crystal  symmetry  system  functional  remark  result
Lu4ZrO4Se4  C2/m  -  MACE-MPA-0 (machine-learned potential)  -  Hill shear modulus 39.13 GPa; E_VRH 99.64 GPa
Hf2VC3  No. 10  -  rSCAN  -  near-Fermi-level density of states (DOS, window half-width ≈ 0.4 eV) 0.320 states/eV per atom
La2Au2GeIn  P3m1  +3% uniaxial strain along [1-100]  PET-OMat-S (machine-learned potential)  -  mean atomic volume 25.5 Å³ per atom
MoP  No. 194  -  r2SCAN  -  near-Fermi-level density of states (DOS, window half-width ≈ 0.2 eV) 0.401 states/eV per atom
PtSSe  -  2D form, +3% biaxial strain in its plane  PBE  -  calculated energy gap 1.26 eV
ZnPdO2  No. 53  +2% biaxial strain in the (010) plane  MACE-MPA-0 (machine-learned potential)  -  elastic strain energy 4.666 meV atom⁻¹; average in-plane normal stress (+ tensile, − compressive) 2.982 GPa
ordered AlAs0.5P0.5  No. 156  +3% biaxial strain in the (10-10) plane, other dimensions held  PBE  -  calculated direct gap Eg,dir 1.589 eV
MoVS4  No. 187  -  PBE  -  near-Fermi-level density of states (DOS, window half-width ≈ 0.2 eV) 0.278 states/eV per atom; spin polarisation near the Fermi level -39.55 %; highest spin moment of any atom 0.708 Bohr magnetons
TaNb4N5  Cm  -  PET-MAD-S 1.6 (machine-learned potential)  without LO-TO splitting  highest phonon wavenumber at q = 0 (without LO–TO splitting) 707 cm^-1
Hf3Zr3Al6C10  P-3m1  -  PET-OMAD-S (machine-learned potential)  -  Hill shear modulus 147.6 GPa; E_VRH 353.7 GPa; elastic stiffness constant C11 390.6 GPa; elastic stiffness constant C12 121.8 GPa; elastic stiffness constant C13 96.82 GPa; elastic stiffness constant C33 351.7 GPa
ReNb  Pm-3m  at 4 GPa  PBE  -  mean atomic volume 16.1 Å³ per atom
BSbGaAl2As5  No. 160  -  HSEsol  -  calculated energy gap 0.00 eV
TiGaAl2Sb4  No. 115  -  PET-OMat-S (machine-learned potential)  -  Hill shear modulus 15.72 GPa; E_VRH 42.46 GPa; elastic stiffness constant C11 75.10 GPa; elastic stiffness constant C12 23.06 GPa; elastic stiffness constant C13 40.58 GPa; elastic stiffness constant C33 70.00 GPa
Cs2BiAsO4  No. 5  -  r2SCAN  doubtful: it includes the strain energy of another functional's geometry  ΔEf -1.51 eV/atom
Be2Zn3S3Se2  No. 160  -2.25% biaxial strain in the (0001) plane  PET-OMAD-S (machine-learned potential)  -  elastic strain energy 9.338 meV atom⁻¹; average in-plane normal stress (+ tensile, − compressive) -3.744 GPa
GaAlSb2  P-4m2  -  LDA  -  lowest optical phonon frequency at Γ (imaginary shown as negative) 57.69 cm^-1
purple plague (AuAl2)  -  on the lattice of AuGa2  LDA  -  bulk modulus 102 GPa
AgH2AlCO5  No. 74  -  MACE-MPA-0 (machine-learned potential)  -  ΔEf -1.66 eV/atom
ordered ScGa0.5Al0.5O3  No. 146  at 10 GPa  PBE  -  calculated direct gap Eg,dir 5.059 eV
Li2FeO3  No. 12  -2% biaxial strain in the (001) plane  PBEsol  -  maximum first-shell bond length around lithium 2.101 angstrom; out-of-plane strain ε⊥ for the (001) orientation 1.041 %
Ge3Si3N8  R3  -  PET-MAD-S 1.6 (machine-learned potential)  -  elastic stiffness constant C44 116.3 GPa; ν_VRH 0.269; HV (empirical estimate) 20.09 GPa; vL (polycrystal) 9.425 km s⁻¹; transverse sound velocity vt of the polycrystalline aggregate 5.296 km s⁻¹; elastic Debye temperature θD 805.0 K
MnCoPd3Ni3  No. 99  -  PET-OMat-S (machine-learned potential)  -  elastic stiffness constant C44 101.9 GPa
ordered SrZr0.5Hf0.5O3  No. 127  -  MACE-MPA-0+D3(BJ) (machine-learned potential)  -  highest zone-center phonon frequency of the computed cell 793.9 cm^-1; energy difference ΔE with respect to the I4/m ordered configuration 0.174 meV atom⁻¹
NaCl  P63mc  on the lattice of AgCl  PBEsol  -  avg. NN distance rNN 2.542 angstrom; mean Na-site bond distance (CN = 4) 2.548 angstrom